compound	symmetry	functional	energy of formation [eV per atom]
TbTmCu2O2Se2	P4mm, no. 99	r2SCAN meta-GGA	-2.2
Nb2PtSe4S2	C2/m, no. 12	r2SCAN+rVV10	-0.9
Ti6Al2Ge	P-62m, no. 189	r2SCAN meta-GGA	-0.4
ErAgGe	P-62m	r2SCAN meta-GGA	-0.7
Nb2MoCu	P4/mmm, no. 123	r2SCAN meta-GGA	0.0
HoAu3	Pmmn, no. 59	r2SCAN meta-GGA	-0.8
AuSnIrS3	Cmcm	r2SCAN meta-GGA	-0.4
Cs2KNa2ReO6	C2/m	r2SCAN meta-GGA	-1.8
RbTlMnBr4	P21/m, no. 11	r2SCAN+U+rVV10	-1.4
RbTi2(PO4)3	R-3c, no. 167	r2SCAN meta-GGA	-2.8
Ag9Au2Sb	P4/mmm, no. 123	r2SCAN meta-GGA	0.0
C5H8BF3N2	P21/m, no. 11	r2SCAN+rVV10	-0.7